When a free-standing 2D crystal of NiTa2Se6 (nickel tantalum selenide) is calculated with r2SCAN+SOC, the workfunction is 5.2 eV.
We ran LDA on the (110) surface of Ba2IrAuGe in P4/nmm (4.3 Å film) (remark: doubtful) and found that its workfunction is 2.5 eV.
We ran r²SCAN on the (001) surface of VNiGe in P21/m (13.4 Å film) and found that its workfunction is 4.5 eV.
When the (100) surface plane of tetragonal CoGa3 intermetallic in No. 136 (9.3 Å film) is calculated with MS2, the workfunction is 4.4 eV.
When the (10-10) surface plane of hexagonal Sc6RuP2 (scandium ruthenium phosphide) in No. 189 (12.4 Å film) is calculated with HSE06, the workfunction is 2.8 eV.
When the (11-20) surface plane of rhombohedral Ni2CuAl4 intermetallic in No. 166 (10.1 Å film) is calculated with r2SCAN-L, the workfunction is 4.6 eV.
We ran PBEsol on the (110) surface plane of orthorhombic Sc2HfPd3Ge3 (scandium hafnium palladium germanide) in No. 38 (5.5 Å film) and found that its workfunction is 4.0 eV.
When the (110) surface plane of tetragonal Ru2CoCuAl2 intermetallic in No. 123 (8.2 Å film) is calculated with PBEsol, the workfunction is 4.9 eV.
When the (010) surface of TiW2NbO8 in Cmm2 (10.3 Å film) is calculated with HSE06, the workfunction is 4.0 eV.
When the (101) surface of CrPt in P4/mmm (10.8 Å film) is calculated with PBEsol (remark: not the ground state; doubtful), the workfunction is 5.1 eV.
When the (100) surface plane of monoclinic HfTa2Nb2C5 (hafnium tantalum niobium carbide) in No. 12 (10.6 Å film) is calculated with MGGAC, the workfunction is 3.8 eV.
We ran HISS on the (100) surface of Zr2PtGe2 in P4/mbm (13.1 Å film) and found that its workfunction is 3.5 eV.